| Formula | System | Method | Remark | Result |
|---|---|---|---|---|
| F-terminated amorphous HfO2 (6.7 F nm⁻²) | methoxo(methyl)bis(methylcyclopentadienyl)hafnium adsorbed, 1.19 nm² surface unit cell, gas-phase pressure of 10 Pa | transition-state theory on HSE06-D3(BJ)//r2SCAN+rVV10 | not checked against measurements; one patch of a glass that a learned potential made; the slab has a lower form | log10 of the fractional coverage of physisorbed or chemisorbed intact molecules in equilibrium with the gas at 250 °C, not counting reactions 0.0 |
| TiN (100), bare | (ethylcyclopentadienyl)(pyrrolyl)ruthenium adsorbed on a full inhibitor layer of acetic acid (bound by AcOH → C2H3O2* + ½ H2; 5.6 per nm²), 1.78 nm² surface unit cell, gas-phase pressure of 10 Pa | transition-state theory on r2SCAN+rVV10 | not checked against measurements; its electronic state is in doubt; with estimated vibrations | log10 of the fractional coverage of physisorbed or chemisorbed intact molecules in equilibrium with the gas at 250 °C, not counting reactions -9.1 |
| clean (110) surface of tungsten | bis(tert-butylimido)bis(dimethylamido)molybdenum adsorbed on a full inhibitor layer of butanethiol (bound by BuSH → C4H9S* + ½ H2; 6.1 per nm²), less one molecule per cell,, 1.48 nm² surface unit cell, gas-phase pressure of 10 Pa | transition-state theory on optB88-vdW//r2SCAN+rVV10 | not checked against measurements; the reference layer relaxed to a lower form; with estimated vibrations | log10 of the fractional coverage of physisorbed or chemisorbed intact molecules in equilibrium with the gas at 250 °C, not counting reactions -6.6 |
| clean (10-10) surface of ruthenium | MoCl5 adsorbed on a full inhibitor layer of (dimethylamino)trimethylsilane (bound by SiMe3(NMe2) → SiC5H14N* + ½ H2; 2.2 per nm²), less one molecule per cell,, 0.92 nm² surface unit cell, gas-phase pressure of 10 Pa | transition-state theory on r2SCAN+rVV10 | not checked against measurements; r2SCAN+rVV10's magnetism here may be an artefact; the inhibitors move aside, over an unknown barrier; with estimated vibrations | log10 of the fractional coverage of physisorbed or chemisorbed intact molecules in equilibrium with the gas at 400 °C, not counting reactions 0.0 |
| non-crystalline Si3N4 with 4.3 surface NH2 and 4.3 surface NH per square nanometer | bis(ethylcyclopentadienyl)ruthenium adsorbed on a full inhibitor layer of phenol (bound by phenol → C6H5O* + H*; 1.7 per nm²), 1.16 nm² surface unit cell, gas-phase pressure of 10 Pa | transition-state theory on rev-vdW-DF2//r2SCAN+rVV10 | not checked against measurements; one patch of a glass that a learned potential made; the slab has a lower form; with estimated vibrations | log10 of the fractional coverage of physisorbed or chemisorbed intact molecules in equilibrium with the gas at 250 °C, not counting reactions -6.0 |
| clean (111) surface of copper | (1-ethyl-1,4-cyclohexadiene)(ethylbenzene)ruthenium adsorbed on a full inhibitor layer of acetic acid (bound by AcOH → C2H3O2* + ½ H2; 6.7 per nm²), less one molecule per cell,, 1.48 nm² surface unit cell, gas-phase pressure of 10 Pa | transition-state theory on r2SCAN+rVV10 | not checked against measurements; with estimated vibrations | log10 of the fractional coverage of physisorbed or chemisorbed intact molecules in equilibrium with the gas at 250 °C, not counting reactions -8.9 |
| amorphous MoO3 with 4.1 OH per nm² (a model of molybdenum's native oxide), carrying the product of Ru(PhEt)(Et-chd) → Ru(PhEt)* + Et-chd | H2 adsorbed, 1.46 nm² cell, gas at 10 Pa | transition-state theory on rev-vdW-DF2//r2SCAN+rVV10 | not checked against measurements; a structure isn't fully relaxed; includes a rearrangement of the surface; its electronic state is in doubt; one patch of a glass that a learned potential made; the precursor's own reaction is doubtful | log10 of the fractional coverage of physisorbed or chemisorbed intact molecules in equilibrium with the gas at 250 °C, not counting reactions -11.1 |
| methylated amorphous SiO2 (a model of SiOCH), with 2.8 Si-CH3 and 1.4 OH per nm² | H2 adsorbed on a full inhibitor layer of (dimethylamino)dimethyl(octyl)silane (bound by SiMe2(nOct)(NMe2) + H* → SiC10H23* + C2H7N; 0.7 per nm²), 1.45 nm² cell, gas at 10 Pa | transition-state theory on HSE06-D3(BJ)//r2SCAN+rVV10 | r2SCAN+rVV10 missed its lab check on layers' densities and losses; one patch of a glass that a learned potential made; the slab may have a lower form | log10 of the fractional coverage of physisorbed or chemisorbed intact molecules in equilibrium with the gas at 250 °C, not counting reactions -7.6 |
| amorphous Ta2O5 with 4.7×10¹⁴ OH/cm² | (1,3-cyclohexadiene)(p-cymene)ruthenium adsorbed, 1.27 nm² surface unit cell, gas-phase pressure of 10 Pa | transition-state theory on ωB97M-V//r2SCAN+rVV10 | not checked against measurements; one patch of a glass that a learned potential made; the slab has a lower form | log10 of the fractional coverage of physisorbed or chemisorbed intact molecules in equilibrium with the gas at 250 °C, not counting reactions -0.6 |
| clean (111) surface of platinum | MoCl5 adsorbed on a full inhibitor layer of butylphosphonic acid (bound by BuPO3H2 → PC4H10O3* + ½ H2; 4.8 per nm²), less one molecule per cell,, 1.67 nm² surface unit cell, gas-phase pressure of 10 Pa | transition-state theory on optB88-vdW//r2SCAN+rVV10 | not checked against measurements; the reference layer relaxed to a lower form; with estimated vibrations | log10 of the fractional coverage of physisorbed or chemisorbed intact molecules in equilibrium with the gas at 400 °C, not counting reactions -1.7 |
| Si(110) slab with one H adsorbed on each Si atom of the top layer | tricarbonyl(2,3-dimethylbutadiene)ruthenium adsorbed, 1.25 nm² surface unit cell, gas-phase pressure of 10 Pa | transition-state theory on rev-vdW-DF2//r2SCAN+rVV10 | not checked against measurements | log10 of the fractional coverage of physisorbed or chemisorbed intact molecules in equilibrium with the gas at 250 °C, not counting reactions -10.4 |
| clean (110) surface of molybdenum | (1,3-cyclohexadiene)(p-cymene)ruthenium adsorbed, 1.12 nm² surface unit cell, gas-phase pressure of 10 Pa | transition-state theory on optB88-vdW//r2SCAN+rVV10 | not checked against measurements; crowded by its periodic images; the adsorbed molecule has a nearly broken bond | log10 of the fractional coverage of physisorbed or chemisorbed intact molecules in equilibrium with the gas at 250 °C, not counting reactions 0.0 |